| Formula | Case | Functional | Remark | Result |
|---|---|---|---|---|
| amorphous HfO2 bearing 6.7 OH groups per square nanometer | O atom (bonded to C, and to Hf of the surface) of intact adsorbed tBuCOOH, coverage 0.84 per nm² | r2SCAN+rVV10 | one small patch, and a learned potential made the glass; at best metastable, as a reacted form is lower | d_O-C 1.24 Å; r(O_ads–Hf_surf) 2.28 Å; vertical distance above the highest heavy atom of the adsorbate-free surface -1.3 Å |
| bare Mo(110) slab | O atom (bonded to C, and to Mo of the surface) of intact adsorbed tricarbonyl(2,3-dimethylbutadiene)ruthenium, coverage 0.89 per nm² | r2SCAN+rVV10 | at best metastable, as a reacted form is lower | d_O-C 1.27 Å; r(O_ads–Mo_surf) 2.15 Å; vertical distance above the highest heavy atom of the adsorbate-free surface 2.2 Å |
| bare Si(100) p(2×2) surface with tilted dimers | O atom (in CO; bonded to C) of reacted W(CO)6 (split into C5O5W (on Si) and CO (on Si)), coverage 0.85 per nm² | r2SCAN+rVV10 | other products may be lower | d_O-C 1.14 Å; vertical distance above the highest heavy atom of the adsorbate-free surface 1.9 Å |
| (0001) surface of ruthenium with every fcc hollow occupied by one hydrogen atom | O atom (bonded to C) of intact adsorbed CO, coverage 0.99 per nm² | r2SCAN+rVV10 | - | d_O-C 1.15 Å; vertical distance above the highest heavy atom of the adsorbate-free surface 3.5 Å |
| bare NiSi (010) substrate (Pnma axes, b < a, c) | O atom (in C2H3O; bonded to C, and to Si of the surface) of reacted acetic acid (split into C2H3O (on Ni and Si) and OH (on Si)), coverage 0.89 per nm² | r2SCAN+rVV10 | the thin slab distorts; the surface is metastable, as it has a lower form; other products may be lower | d_O-C 1.37 Å; r(O_ads–Si_surf) 1.68 Å; vertical distance above the highest heavy atom of the adsorbate-free surface 1.4 Å |
| OH-terminated α-cristobalite SiO2(101) bearing 4.9 single Si–OH groups per square nanometer | O atom (in a molecule with no bond to the surface; bonded to C; accepting 2 H bonds from O) of intact adsorbed HCOOH, coverage 0.61 per nm² | r2SCAN+rVV10 | - | d_O-C 1.22 Å; shortest H···acceptor distance among hydrogen bonds accepted from O 1.74 Å; vertical distance above the highest heavy atom of the adsorbate-free surface 1.2 Å |
| Si0.5Ge0.5(100) slab with one Si-bound OH and one Ge-bound H per dimer, alternating between the two sides of the row | O atom (in C2H4O2; bonded to C, and to Si of the surface) of reacted acetic acid (inserted into a surface Ge-Si bond), coverage 0.82 per nm² | r2SCAN+rVV10 | one random arrangement of the alloy; other products may be lower | d_O-C 1.40 Å; r(O_ads–Si_surf) 1.66 Å; vertical distance above the highest heavy atom of the adsorbate-free surface -0.4 Å |
| gaseous bis(hexafluoroacetylacetonato)palladium (Pd(hfac)2) | O atom (bonded to C and Pd; one of 4 alike), isolated molecule | r2SCAN+rVV10 | - | d_O-C 1.26 Å; d_O-Pd 1.98 Å |
| Al2O3(0001) (α phase, clean surface) | O atom (in C2H3O2; bonded to C, and to Al of the surface) of reacted acetic acid (split into C2H3O2 (on Al) and H (on O)), coverage 0.73 per nm² | r2SCAN+rVV10 | other products may be lower | d_O-C 1.30 Å; r(O_ads–Al_surf) 1.79 Å; vertical distance above the highest heavy atom of the adsorbate-free surface 2.2 Å |
| bare Cu(111) | O atom (bonded to C and Hf; one of 2 alike) of intact adsorbed Hf(OMe)4, coverage 1.14 per nm² | r2SCAN+rVV10 | - | d_O-C 1.41 Å; d_O-Hf 1.94 Å; vertical distance above the highest heavy atom of the adsorbate-free surface 4.1 Å |
| gaseous tris(tert-butoxo)bismuth (Bi(OtBu)3) | O atom (bonded to C and Bi; one of 3 alike), isolated molecule | r2SCAN+rVV10 | - | d_O-C 1.44 Å; d_O-Bi 2.05 Å |
| pristine RuAl (110) facet | O atom (bonded to C; one of 2 alike) of intact adsorbed W(CO)6, coverage 1.00 per nm² | r2SCAN+rVV10 | at best metastable, as a reacted form is lower | d_O-C 1.14 Å; vertical distance above the highest heavy atom of the adsorbate-free surface 4.9 Å |